Computed values

Task: estimate the DFT-PBE result for InGaAl8P10 [Cm] (on the lattice of InGaAl8As10).
Answer: hole mass (harmonic mean over directions) 0.300 m_e

Q: What does PBE+D3(BJ) give for a 2D form of CdSnBr6 (on the lattice of ZnSnBr6) (remark: doubtful)?
A: The hole mass (harmonic mean over directions) is 1.486 m_e.

Q: What does revPBE give for LaOCl [P4/nmm] (remark: doubtful)?
A: The hole mass (harmonic mean over directions) is 1.081 m_e.

Task: estimate the BLYP+U result for Y2HfSiO7 [Cm] (remark: doubtful).
Answer: hole mass (harmonic mean over directions) 4.359 m_e

Q: What does mBJ give for Ga2Al2SbPAs2 [Aem2] (-4.5% biaxial strain in the (010) plane)?
A: The hole mass (harmonic mean over directions) is 0.257 m_e.

Task: estimate the DFT-PBEsol result for NaLiS2 [P63/mmc] (remark: doubtful).
Answer: hole mass (harmonic mean over directions) 0.837 m_e

Q: What does DFT (LDA) give for Mg2SnGeO6 [R3]?
A: The hole mass (harmonic mean over directions) is 1.820 m_e.

Q: What does optB86b-vdW give for K2Li8TaNbO10 [P1]?
A: The hole mass (harmonic mean over directions) is 2.232 m_e.

Q: What does r2SCAN+rVV10 give for LaGaB2O6 [R3] (remark: doubtful)?
A: The hole mass (harmonic mean over directions) is 4.764 m_e.

Task: estimate the DFT-r2SCAN result for GeO2 [P6222] (on the lattice of TiO2) (remark: doubtful).
Answer: hole mass (harmonic mean over directions) 4.389 m_e

Task: estimate the DFT-PBE result for KAgGeF6 [F-43m] (remark: doubtful).
Answer: hole mass (harmonic mean over directions) 2.752 m_e

Task: estimate the WC result for Bi2Te3 [R-3m] (-0.75% biaxial strain in the (0001) plane) (remark: doubtful: the gap is so narrow that the bands may be inverted).
Answer: hole mass (harmonic mean over directions) 0.057 m_e
In the lab, unstrained Bi2Te3 (R-3m) shows a hole mass of 0.2 m_e (300 K).

Q: What does r2SCAN+D3(BJ) give for Al4P3As [R3m] (+6.75% shear strain between [1-100] and [0001])?
A: The hole mass (harmonic mean over directions) is 0.357 m_e, the energy relative to the unstrained cell is 13.78 meV/atom and the shear stress is 3.202 GPa.

Q: What does DFT-PBEsol give for monoclinic HfO2 [P21/c]?
A: The hole mass (harmonic mean over directions) is 2.422 m_e.

Q: What does DFT-PBE give for RbLaHf2O6 [P4/mmm] (remark: doubtful)?
A: The hole mass (harmonic mean over directions) is 1.524 m_e.

Task: estimate the GLLB-SC result for AlBN2 [P3m1] (+2% biaxial strain in the (0001) plane).
Answer: hole mass (harmonic mean over directions) 0.986 m_e